DFT results

Task: estimate the HSE result for a F substitutional on O complexed with the N interstitial in monoclinic HfO₂ in #14 (+1 charge state, spin-1/2, at the O site with 3 Hf neighbors at an average distance of 2.08 Å, near-C1 symmetry) (remark: this charge is never the stable one).
Answer: sum of F atomic spin populations 0.00 electrons, sum of Hf atomic spin populations -0.01 electrons, sum of N atomic spin populations 0.73 electrons and sum of O atomic spin populations 0.28 electrons

Q: What does r2SCAN on HSE06 geometries give for a F substitutional on O complexed with an O vacancy defect in alpha-quartz SiO₂ (q = 0, S = 1/2, approximately C1 symmetry)?
A: The sum of F atomic spin populations is 0.01 electrons, the sum of O atomic spin populations is 0.27 electrons and the sum of Si atomic spin populations is 0.72 electrons.

Q: What does PBEsol on HSE06 geometries give for a Si substitutional on Ga complexed with the F interstitial in monoclinic InGaZnO₄ in #10 (Ga and Zn arranged in rows, defect charge +1, total spin 1/2, approximate point group C1) (remark: a lower, rearranged state exists)?
A: The sum of F atomic spin populations is 0.04 electrons, the sum of Ga atomic spin populations is 0.00 electrons, the sum of In atomic spin populations is 0.00 electrons, the sum of O atomic spin populations is 0.92 electrons, the sum of Si atomic spin populations is 0.00 electrons and the sum of Zn atomic spin populations is 0.04 electrons.

Q: What does DD-PBE0 on HSE06 geometries give for a Si vacancy complexed with the F interstitial in Si (Q = 0, S = 1/2, point group ~Cs)?
A: The sum of F atomic spin populations is 0.04 electrons and the sum of Si atomic spin populations is 0.96 electrons.